Within r2SCAN, a Zn atom (bonded to 5 O; to 4 O without the defect; 3.60 Å from the defect) at an O vacancy (charge +2; the missing O was bonded to 1 In, 1 Ga and 2 Zn; nearest metals Zn at 2.1 Å, Zn at 2.2 Å, Ga at 2.2 Å, In at 2.3 Å and Ga at 2.9 Å) in amorphous InGaZnO4 (cooled at 3 K/ps) (remark: such values missed their lab check; a learned potential made the glass) is found to have a quadrupole coupling C_Q of ⁶⁷Zn of -22.8 MHz and a field-gradient asymmetry η of 0.45.